First-principles data

Compound; Space group; System; Functional; Lattice parameter a [angstrom]; Mass per unit volume [g/cm3]; Average nearest-neighbour interatomic distance [angstrom]; Minimum first-shell distance around Zn [angstrom]; Longest Zn–neighbour distance in the first coordination sphere [angstrom]; Volumetric strain [%]; experiment
β-brass (ZnCu); Pm3̄m; 5 GPa; DFT-PBE; 2.922; 8.582; 2.530; 2.530; 2.530; -3.728; "ZnCu (zhanghengite, Pm-3m) at ambient pressure: density 8.32 g/cm³ (calculated from X-ray cell); ZnCu (β' (β-brass), CsCl type, Pm-3m) at ambient pressure: a = 2.95 Å (298 K)"